Computed values

| Crystal | Symmetry | Case | Theory | Remark | Result |
|---|---|---|---|---|---|
| tetragonal Na2Zn2CSe | P4mm | - | DFT-PBEsol | - | incompressibility 28 GPa |
| tetragonal La2TiBiO6 | P4/mmm | at 5 GPa | DFT-PBEsol | - | cell parameter a 4.155 Å; lattice constant c 8.130 Å; mass per unit volume 7.461 g/cm3; ⟨d_NN⟩ 2.137 Å; ⟨d_NN⟩ (Bi site, 6-fold coordination) 2.125 Å |
| orthorhombic TiHf2ZrSi4 | Pmmm | - | DFT-PBEsol | - | near-Fermi-level density of states (DOS, window half-width ≈ 0.2 eV) 0.477 states/eV per atom |
| rhombohedral HfV2TiSi4 | R3m | on the lattice of HfTa2TiSi4 | DFT-r2SCAN | - | near-Fermi-level density of states (DOS, window half-width ≈ 0.2 eV) 0.715 states/eV per atom |
| trigonal CSi5 | P3m1 | - | DFT-PBEsol | - | Θ_D (elastic) 614.2 K |
| Mg3Li2Au | P-3m1 | +1.5% biaxial strain in the (10-10) plane | DFT-PBEsol | - | theoretical energy gap 0.00 eV |
| trigonal CdHgSeTe | P3m1 | - | DFT-r2SCAN | - | atomic volume 32.3 Å³/atom |
| trigonal HfSSe | P3m1 | P3m1 order with 25% unlike pairs | PET-MAD-S 1.6+D3(BJ) (machine-learned potential) | - | enthalpy of formation -1.72 eV/atom |
| tetragonal AgIn | P4/mmm | started as P4/mmm | DFT-PBEsol | - | atomic volume 19.6 Å³/atom |
| ZrGeO4 | Pmn21 | +3% biaxial strain in the (100) plane | revPBE | - | theoretical minimum direct band gap 1.774 eV |
| orthorhombic AuCuIn | Cmcm | +1% biaxial strain in the (001) plane | PET-MAD-S 1.6 (machine-learned potential) | - | total energy per atom referenced to zero strain 1.220 meV atom⁻¹; average in-plane stress (tensile positive) 1.123 GPa |
| monoclinic Ge3Si13 | Cm | +2% uniaxial strain along [100], other dimensions held | AM05 | doubtful | electron effective mass m* 0.31 m_0 |